{"formula": "Hf₃NbN₃", "sg": "R3m, No. 160", "xc": "SevenNet-0 (machine-learned potential)", "bulk modulus K [GPa]": 202}
{"formula": "Ru5Cu", "sg": "P-6m2", "xc": "HSE", "D(E) averaged from about 0.2 eV below to about 0.2 eV above E_F [states/eV per atom]": 0.676}
{"formula": "LiNaNb2O6", "sg": "Pmm2", "xc": "SG4", "remark": "doubtful", "electron effective mass m* [m_e]": 0.47}
{"formula": "Ga₂BiSbSe₈", "sg": "Cmmm, No. 65", "xc": "r²SCAN", "remark": "without LO-TO splitting", "maximum zone-center phonon frequency (no LO-TO splitting) [cm^-1]": 220}
{"formula": "B₄Al₃NP₆", "sg": "R3m, No. 160", "xc": "GGA-PBEsol", "volume per atom [A^3/atom]": 13.7}
{"formula": "K₂TiH₆", "sg": "P6̄2m, No. 189", "xc": "GGA-PBEsol", "remark": "doubtful: two programs disagree under PBEsol; without LO-TO splitting", "maximum zone-center phonon frequency (no LO-TO splitting) [cm^-1]": 1425}
{"formula": "BaSWO₆", "sg": "P3, No. 143", "xc": "GGA-PBEsol", "bulk modulus K [GPa]": 47}
{"formula": "Ti₂SnS₃Se₃", "sg": "P3m1, No. 156", "case": "same cell size and shape as Hf₂SnS₃Se₃", "xc": "r²SCAN+D3(BJ)", "average nearest-neighbour interatomic distance [Å]": 2.562, "average nearest-neighbor distance at the 6-coordinate Ti site [Å]": 2.564}
{"formula": "CaC₄Se₄", "sg": "I4₁/amd, No. 141", "xc": "r²SCAN+D3(BJ)", "lowest zone-center optical phonon frequency (negative if imaginary) [cm^-1]": -35.37}
{"formula": "RaAu₂Cl₆", "sg": "Immm, No. 71", "xc": "SCAN+rVV10", "D(E) averaged from about 0.2 eV below to about 0.2 eV above E_F [states/eV per atom]": 0.125}
{"formula": "HfZrMoAu", "sg": "F4̄3m, No. 216", "xc": "LDA", "heat of formation [eV per atom]": -0.31}
{"formula": "BaSr₃O₄", "sg": "P6₃/mmc, No. 194", "xc": "rigid-ion Morse (force field)", "volume per atom [A^3/atom]": 18.2}
{"formula": "SrLa2SnO6", "sg": "R3", "xc": "GGA-PBEsol", "static k value": 18.0}
{"formula": "MgHg₄S₃Te₂", "sg": "I4̄m2, No. 119", "xc": "HSE", "calculated VBM–CBM gap [eV]": 0.66}
{"formula": "MgCdSeTe", "sg": "R3m, No. 160", "xc": "PBEsol on HSE06 bands+SOC", "c-axis component of the electron mobility tensor at room temperature [cm²/(V s)]": 479.3, "μ_p at room temperature (isotropic average) [cm²/(V s)]": 85.10, "μ_h (⊥ c, 300 K) [cm²/(V s)]": 122.7, "μ_h along c at room temperature [cm²/(V s)]": 9.827}
{"formula": "CdAu2Al", "sg": "P4/mmm", "xc": "rMS-RPBEl", "D(E) averaged from about 0.2 eV below to about 0.2 eV above E_F [states/eV per atom]": 0.256, "mean Fermi velocity ⟨v_F⟩ [10⁵ m/s]": 11.90}
{"formula": "Ca₃Cd₂Al", "sg": "P4/mmm, No. 123", "xc": "PET-MAD-S 1.6 (machine-learned potential)", "highest zone-center phonon frequency of the computed cell [cm^-1]": 212.4}
{"formula": "WTeSe₄", "sg": "P2/m, No. 10", "xc": "r²SCAN+SOC", "calculated VBM–CBM gap [eV]": 0.00}
{"formula": "TaNb3Au6", "sg": "Amm2", "xc": "TASK", "D(E) averaged from about 0.4 eV below to about 0.4 eV above E_F [states/eV per atom]": 0.610}
{"formula": "LaCN₂Cl", "sg": "P2₁/m, No. 11", "xc": "PET-MAD-S 1.6 (machine-learned potential)", "heat of formation [eV per atom]": -1.51}
{"formula": "NaIrSSe", "sg": "R3m, No. 160", "xc": "LDA", "calculated E_g^dir [eV]": 0.763}
{"formula": "PdCu₄Sb", "sg": "F4̄3m, No. 216", "case": "sheared by +1.12% between the [001] and [110] axes", "xc": "GGA-PBEsol", "D(E) averaged from about 0.2 eV below to about 0.2 eV above E_F [states/eV per atom]": 0.395, "strain-induced change in total energy [meV/atom]": 0.239, "shear stress τ [GPa]": 0.523}
{"formula": "Al₂B₃N₅", "sg": "I4̄m2, No. 119", "case": "external pressure of 2 GPa", "xc": "r²SCAN+D3(BJ)", "lowest zone-center optical phonon frequency (negative if imaginary) [cm^-1]": 222.2, "mean electronic dielectric constant ε_∞": 4.491, "static refractive index n(0) averaged over directions": 2.119, "Δn (n_e − n_o)": -0.016}
{"formula": "Sr₂CuZn", "sg": "R3m, No. 160", "xc": "AM05", "remark": "without LO-TO splitting", "maximum zone-center phonon frequency (no LO-TO splitting) [cm^-1]": 189}